Crystal & Case & Functional & Remark & Result \\
\hline
the gas-phase oxidative addition RhCl(PF3) + N2H4 → Rh(NH2)2Cl(PF3) & - & PBE0-D3(BJ)//ωB97X-D3(BJ) & the same calculation in ωB97M-V missed its lab check on activation energies & activation enthalpy at 298 K (from separated reactants, triplet path) 44.4 kJ/mol \\
gas-phase reaction TaF4(OEt) → TaHF4 + MeCHO & - & ωB97M-V//PBE0-D3(BJ) & not checked against measurements; the saddle lies below the separated products & activation enthalpy at 298 K (one step) 181.8 kJ/mol; Gibbs energy of activation at 298 K and 1 bar (one step) 185 kJ/mol; Gibbs energy of activation at 500 K and 1 bar (one step) 186 kJ/mol; Gibbs energy of activation at 700 K and 1 bar (one step) 186 kJ/mol \\
gas-phase reaction Ga(NEt2)3 + NH3 → Ga(NH2)(NEt2)2 + HNEt2 & - & ωB97M-V//PBE0-D3(BJ) & not checked against measurements; the saddle lies below the separated products; the reactants first form a complex; the barrier from the reactants' complex may be much higher & activation enthalpy at 298 K (one step, from separated reactants) -5.4 kJ/mol; Gibbs energy of activation at 298 K and 1 bar (one step, from separated reactants) 46 kJ/mol; Gibbs energy of activation at 500 K and 1 bar (one step, from separated reactants) 79 kJ/mol; Gibbs energy of activation at 700 K and 1 bar (one step, from separated reactants) 112 kJ/mol \\
gas-phase reaction Hf(CH3)2Cp2 + Si(O)(OSiH3)2 → Hf(OSi(OSiH3)2(cyclo[CHCHCHCHCH]))(CH3)2Cp & second reactant: a molecular model of a silanone, which is an Si=O; surface modeled: silica & ωB97M-V//ωB97X-D3(BJ) & not checked against measurements & activation enthalpy at 298 K (from separated reactants, singlet path) -18.8 kJ/mol \\